We ran hybrid DFT (HSE06) on a C dopant on a N site adjacent to a N vacancy defect in h-boron nitride [P63/mmc, No. 194] (at the measured lattice, charge +1, spin 1/2, about Cs symmetry, nucleus: C with 3 B at 1.51 to 1.54 Å, part of the defect and with the most spin) and found that its smallest-magnitude principal value of the ¹³C hyperfine tensor is -20.4 MHz, its ¹³C hyperfine tensor eigenvalue with the second-largest absolute value is -20.7 MHz, its ¹³C hyperfine tensor eigenvalue with the largest absolute value is 140 MHz and its core polarisation term of the ¹³C isotropic HFCC is -60.0 MHz.
When the reaction H2* + Cl* → HCl* + H* on Al-terminated RuAl(100) precovered with 5.6 Cl per nm² (1.07 nm² cell) is calculated with RPBE//rev-vdW-DF2 (remark: the search may have missed a lower arrangement of the layer; it binds differently on the clean surface; the clean surface's value is doubtful), the ΔΔE_TS (covered − clean, each vs. gas phase) is 0.39 eV.
We ran LAK ΔSCF on r2SCAN geometries on an O atom (neighbours Ga at 1.84 Å (which has 4 O), Ga at 1.86 Å (4 O), In at 2.15 Å (5 O)) in In-Ga-O in the amorphous phase (In:Ga at. ratio 1:5) (defect-free, quenched sample 6) (remark: not checked against measurements; a learned potential made the glass) and found that its O 1s core-level binding energy shift relative to the O average in the defect-free film is 0.26 eV.
When an O atom (bonded to 3 Al at 1.79 to 1.85 Å; 2.6 Å from the defect's centre; 3.0 Å into the amorphous Al2O3 from the interface) at an O vacancy (charge +2; 2.1 Å into the amorphous Al2O3 from the interface) in a stack of a-Al2O3-coated a-In3GaZn2O8 is calculated with PBEsol ΔSCF on HSE06 geometries (remark: atoms' shifts narrowly missed their lab check; one small model of the interface; includes a wider rearrangement of the stack; atoms move off their sites), the O 1s BE shift (reference: mean peak position inside the amorphous Al2O3, defect absent) is 0.67 eV, the initial-state contribution to the O 1s core-level shift relative to the mean line position inside defect-free amorphous Al2O3 is 0.81 eV and the O 1s final-state shift, referenced to the mean peak position in the interior of the pristine amorphous Al2O3 is -0.14 eV.
We ran r2SCAN+rVV10 on a single Sb atom adsorbed on TiN(111) with a monolayer of NH in the positions the next N layer would occupy (remark: it has partly or wholly broken a bond of the surface; an idealized termination) and found that its nearest-neighbour distance to H at the preferred adsorption site is 1.74 Å, its adsorption height at the most stable site, measured from the clean surface's topmost atom is 1.05 Å, its QTAIM (Bader) charge at the minimum-energy site is 0.64 e and its unsigned Hirshfeld spin moment of the adatom in its ground-state adsorption site is 0.38 μB.
We ran HSE06 ΔSCF on r2SCAN geometries on Ga on Ge's site next to interstitial O in diamond-cubic Ge [Fd-3m] (at the measured lattice, charge -1, atom: Ge with 1 O at 1.81 Å, 1 Ga at 2.41 Å and 2 Ge at 2.42 Å, 1.8 Å from the defect) (remark: such values missed their lab check; one k-point can split like atoms by about 0.3 eV; it made Ge-O's shifts about four times too small) and found that its Ge 2p XPS chemical shift relative to the defect-free host is -0.36 eV.
We ran rev-vdW-DF2 on a single O atom adsorbed on clean GaAs(110) (remark: not checked against measurements) and found that its energy change on adsorbing an isolated atom on the surface (negative if bound) is -4.633 eV.
When a Si dangling bond (backed by two Si and one Ge, a model of the Pb1 centre) with added NH2 near the interface of SiO2 on Si0.75Ge0.25(001) coherently strained to Si (1.0 Å into the Si0.75Ge0.25 from interface 1) is calculated with hybrid DFT (HSE06) (remark: one site in one model; the site was built around H, so may be tight; a lower structure may be missing; the passivant also bonds to other atoms; its depth differs with its charge; not checked against measurements), the reaction energy for passivation exchanging atoms with gas-phase N2 and H2, Fermi level at mid-gap of Si0.75Ge0.25, exothermic negative is -2.18 eV and the ΔE_pass for NH3 → 1/2 H2 passivation (exothermic < 0), EF at midgap of Si0.75Ge0.25 is -1.07 eV.
We ran RPBE//rev-vdW-DF2 on AlI3 adsorbed on Al/Cu-terminated θ-CuAl2(101) (remark: the same calculation in rev-vdW-DF2 missed its lab check on binding energies) and found that its G_ads (harmonic), 10 Pa, 200 °C is 0.40 eV, its G_ads (harmonic), 10 Pa, 300 °C is 0.66 eV and its G_ads (harmonic), 10 Pa, 400 °C is 0.92 eV.
When H⁺ release from aqueous [Cd(C6H5O2)(H2O)4]⁺ with elimination of H2O to form dissolved [Cd(C6H4O2)(H2O)3] (ligand, in any protonation state: catecholate) is calculated with ωB97M-V/SMD//B3LYP-D4 with 12 explicit outer waters plus a DLPNO-CCSD(T) correction found without them (remark: the same calculation in ωB97M-V/SMD missed its lab check; the method's mean absolute error on like measurements is 1.9 log units), the acid ionization constant (pK_a) at 25 °C is 6.6.
We ran HSE06 on r2SCAN geometries on an In atom (bonded to 6 O; 3.31 Å from the defect) at interstitial H (charge -1; as H on metal; nearest metals In at 2.0 Å, In at 2.0 Å, Ga at 2.6 Å, Zn at 3.2 Å and In at 3.3 Å) in amorphous In-Ga-Zn oxide (In:Ga:Zn = 2:3:1) (remark: such values missed their lab check, which had only other elements; a learned potential made the glass; usually not the lowest form at this charge) and found that its quadrupole coupling constant C_Q of ¹¹⁵In is -116 MHz.
When the aqueous cleavage of the Si-O bond of Si(OH)3-OC(O)CH3 (a cluster model of deposited SiO2) by HF with H3O⁺ (3 further explicit waters, etchant at 1 mol/L, its parts already together, associative path) is calculated with ωB97M-V/SMD//B3LYP-D4 (remark: this method missed its lab check), the contribution of the gas-phase electronic energy to Δ‡G at T = 25 °C is -52.3 kJ mol⁻¹, the solvation contribution to the Gibbs free energy of activation (implicit solvent, 25 °C) is 28.0 kJ mol⁻¹, the ZPE part of the Gibbs barrier (25 °C) is 15.0 kJ mol⁻¹, the thermal enthalpy contribution to ΔG‡ at 25 °C is -2.5 kJ mol⁻¹ and the entropic barrier −TΔS‡ at 25 °C is 59.4 kJ mol⁻¹.
When a Si atom (bonded to 4 Si at 2.34 to 2.43 Å; 2.3 Å from the defect's centre; 2.0 Å into the Si from the interface) at a Si vacancy (charge -1; spin moment 1 μB; 3.4 Å into the Si from the interface) in a stack of coherent epitaxial Si0.5Ge0.5 film on Si(001) is calculated with HSE06 ΔSCF (remark: atoms' shifts narrowly missed their lab check; one small model of the interface; the mean of any spin-split line; atoms move off their sites; the frozen core made Si's shifts 12% too large in test molecules), the EB(Si 2p, with defect) − EB(Si 2p, same atom without defect) is -0.34 eV.
We ran PBE0-D3(BJ)//ωB97X-D3(BJ) on gaseous Zn(NMe2) (name: (dimethylamido)zinc) (remark: not checked against measurements; the ion is at best metastable) and found that its adiabatic ionization energy is 7.14 eV.
When the reaction TaCp(CO)3* → TaCp(CO)2* + CO* on N-terminated ε-TaN(10-11) is calculated with r2SCAN+rVV10//rev-vdW-DF2 (remark: the same calculation in rev-vdW-DF2 missed its lab check; the saddle has no imaginary mode on a rigid slab; an earlier saddle may be higher), the reaction barrier measured from the adsorbed reactant is 0.37 eV.
When W on In's site in InAl3P4 [P-43m] (an ordered alloy, in the growth that favours it most, with chemical potentials relative to the elements of -0.43 eV for W and -0.35 eV for In) is calculated with r2SCAN with HSE06 band edges (remark: not checked against measurements), the formation energy at the VBM for charge state +2 is 1.45 eV, the formation energy at the VBM for charge state +1 is 1.59 eV, the formation energy at the VBM for charge state 0 is 3.23 eV, the formation energy at the VBM for charge state -1 is 5.39 eV, the formation energy at the VBM for charge state -2 is 8.34 eV and the formation energy with the Fermi level at midgap is 2.79 eV.
We ran LAK on r2SCAN geometries on an O atom (neighbours Zn at 1.99 Å (which has 4 O), Zn at 2.02 Å (4 O), In at 2.11 Å (3 O), In at 2.19 Å (6 O); 3.36 Å from the defect) at an O vacancy holding one H (charge 0; as H on metal; the missing O was bonded to 2 In and 2 Zn; nearest metals In at 1.7 Å, In at 2.1 Å, Zn at 2.5 Å, Zn at 2.7 Å and Zn at 2.9 Å) in amorphous In-Ga-Zn-O (In:Ga:Zn = 5:1:6) (remark: not checked against measurements; a learned potential made the glass; it may ionize in a larger cell; this form is never the stable one in HSE06) and found that its A_iso(¹⁷O) is -42.7 MHz, its ¹⁷O hyperfine coupling Axx (smallest-magnitude principal value) is -31.8 MHz, its ¹⁷O hyperfine tensor eigenvalue of second-largest magnitude is -32.0 MHz and its ¹⁷O HFC tensor principal value of greatest magnitude is -64.3 MHz.
When an O atom (bonded to 1 In and 2 Ga; to 2 In and 2 Ga without the defect; 3.03 Å from the defect) at an O vacancy (charge +2; the missing O was bonded to 1 In, 1 Ga and 1 Zn; nearest metals Zn at 1.8 Å, Ga at 2.0 Å, In at 2.6 Å, In at 3.3 Å and In at 3.4 Å) in amorphous In-Ga-Zn-O (In:Ga:Zn = 3:1:2) is calculated with DFT (r2SCAN) (remark: such values missed their lab check; a learned potential made the glass; the structure isn't a minimum in HSE06), the C_Q (e²qQ/h) of ¹⁷O is 5.43 MHz and the η (EFG) is 0.14.
When a Zn atom (bonded to 4 O; to 5 O without the defect; 2.42 Å from the defect) at an O vacancy (charge 0; the missing O was bonded to 4 Zn; nearest metals Zn at 1.7 Å, Zn at 1.7 Å, Zn at 1.8 Å, Zn at 2.4 Å and Zn at 3.2 Å) in In-Zn-O in the amorphous phase (In:Zn at. ratio 1:5) is calculated with LAK on r2SCAN geometries (remark: such values missed their lab check; a learned potential made the glass), the zinc-67 quadrupolar coupling C_Q is 41.7 MHz.
When the reaction Ga(CH3)2* + H* → GaCH3* + CH4(g) (elimination from an adsorbed fragment; the group's CH3 leaves with the other site's H) at the two atoms of one dimer (Ge-Ga(CH3)2 and Ge-H) on otherwise H-terminated Si(001)-(2×1) (2.36 nm² cell) is calculated with r2SCAN+rVV10, the transition-state shift in the cell's outward dipole with respect to the surface before the reaction step is 0.20 e Å, the Hirshfeld partial charge of the reacting Ge at the TS is -0.04 e, the Hirshfeld partial charge of the reacting H at the TS is 0.00 e, the Hirshfeld partial charge of the reacting Ga at the TS is 0.30 e, the Hirshfeld partial charge of the reacting C at the TS is -0.17 e and the change in slab dipole per cell along the outward normal from before to after the step, once any volatile product has left is 0.10 e Å.
We ran r2SCAN+rVV10 on a single Si atom on free-standing monolayer 1H-WS2 with two S vacancies, one per face, as close together as possible (where it lands) and found that its guest harmonic frequency ω (highest mode, sheet held rigid) is 415 cm-1, its harmonic frequency of the adsorbate's 2nd highest mode (frozen substrate) is 413 cm-1 and its 3rd largest harmonic wavenumber from the guest-only partial Hessian (sheet fixed) is 372 cm-1.
When a Rh dopant on an Al site in alpha-alumina [R-3c, No. 167] (charge +2, spin 1, about C1 symmetry, nucleus: O with 3 Al at 1.89 to 2.06 Å and 1 Rh at 1.90 Å, 1.9 Å from the atom with the most spin) is calculated with DD-PBE0 on HSE06 geometries, the isotropic ¹⁷O hyperfine constant A_iso is -9.46 MHz, the anisotropic ¹⁷O hyperfine coupling constant b (A∥ = a + 2b) is -15.3 MHz, the oxygen-17 quadrupole coupling constant (QCC) is -4.84 MHz and the site spin magnetisation (Voronoi-cell integration) is 0.164 electrons.
When CH3 adsorbed on Mo(110) already carrying 2.9 (CH3)3CN adsorbates per square nanometre (1.75 nm² cell) is calculated with optB88-vdW//rev-vdW-DF2 (remark: the same calculation in rev-vdW-DF2 missed its lab check on clean surfaces), the chemisorption or physisorption energy (negative if bound) is -2.47 eV.
We ran optB88-vdW on rev-vdW-DF2 geometries on an ordered monolayer of the phosphonic acid C6H2F5O3P (R-PO(OH)2 → RPO3H* + ½ H2, R = pentafluorophenyl) on bare Ir(111) substrate (3.93 molecules per nm², 2 per cell) (remark: not checked against measurements; a thicker slab probably binds a little more strongly) and found that its ΔE_rxn per molecule (vs uncoated surface + gas, negative if favourable) is -1.96 eV.
When the gas-phase ligand exchange RhCl3 + Si(CH3)3(N(CH3)2) → Rh(N(CH3)2)Cl2 + SiCl(CH3)3 is calculated with r2SCAN-D4//ωB97X-D3(BJ) (remark: not checked against measurements; a ground state's spin is unsure), the heat of reaction ΔH at 298 K is -122.5 kJ mol⁻¹.
We ran HSE06 ΔSCF on r2SCAN geometries on a Ta dopant on a Ga site in 3C-gallium phosphide (charge +2, atom: Ga with 4 P at 2.35 to 2.43 Å, 3.9 Å from the defect) (remark: such values missed their lab check, which had only other elements; one k-point can split like atoms by about 0.3 eV) and found that its Ga 2p XPS chemical shift relative to the defect-free host is 0.65 eV.
We ran r2SCAN+rVV10//rev-vdW-DF2 on TiSi2(s) growth from the gas-phase reactants TiI4 + 6 SiH3Cl with SiI4, 3 SiH2Cl2 and 6 H2 as gaseous by-products (remark: this method missed its lab check, putting depositions too far uphill) and found that its E_elec(products) − E_elec(reactants) is -0.27 eV, its Gibbs free energy of reaction at 200 °C and 1 bar partial pressure of each gas is -1.64 eV, its Gibbs free energy of reaction at 300 °C and 1 bar partial pressure of each gas is -1.89 eV and its Gibbs free energy of reaction at 400 °C and 1 bar partial pressure of each gas is -2.15 eV.
When a Mg dopant on a Ti site in anatase titanium dioxide (net spin 1 μB at charge +1 and 0 μB at charge 0) is calculated with DD-r2SCAN + one-dimensional multiphonon theory with HSE06 coupling (remark: the same atoms are lower as another defect; other routes probably dominate; such values missed their lab check badly, and real capture can be far faster), the electron capture cross-section σn at 300 K via direct multiphonon emission, defect charge q = +1 before capture is 2e-22 cm².
We ran r2SCAN ΔSCF on r2SCAN+rVV10 geometries on a C atom (bonded to 3 H and C; one of 3 alike) of intact adsorbed GaEt3 on clean (10-10) surface of AlN (coverage 1.08 per nm²) (remark: not checked against measurements; at best metastable, as a reacted form is lower) and found that its C 1s core-level shift with respect to C bound to 3 H and one C in gas-phase triethylgallium is -0.17 eV, its initial-state part of the C 1s shift (relative to C bonded to 3 H and C in gaseous GaEt3) is 1.32 eV and its final-state C 1s core-level shift contribution relative to the C bonded to 3 H and C in free GaEt3 molecules is -1.49 eV.
We ran optB88-vdW//rev-vdW-DF2 on Al(N(CH3)2)Cl2 adsorbed on Al-terminated Ni2Al3(10-11) (remark: the same calculation in rev-vdW-DF2 missed its lab check) and found that its chemisorption or physisorption energy (negative if bound) is -2.99 eV and its formation energy relative to Al(s), CH4(g), NH3(g), HCl(g) and H2(g) is -3.83 eV.
When Ag3Sn [Pmmn] (D0a structure, axes b < c < a, in shear on (010) along [001], other stresses relaxed) is calculated with DFT (r2SCAN) (remark: not checked against measurements), the critical engineering shear strain at the stress peak is 10.5 %.
We ran HISS on Lu on Hf's site next to Lu on Hf's site in monoclinic HfO2 [P21/c] (net spin 1 μB at charge -1 and 0 μB at charge -2, in a metastable form at charge -2) (remark: one charge is never the lowest (negative U); the pair isn't bound at some charges; the host also self-traps holes; such values missed their lab check) and found that its Eem^vert (h⁺ capture, initial q = -2) is 0.18 eV and its optical ionization energy (vertical) for hole detrapping from charge -1 is 2.93 eV.